Crystal & Symmetry & Method & CBM effective mass [m0] \\
\hline
TaSbO5 & Cmcm & PBE & 0.42 \\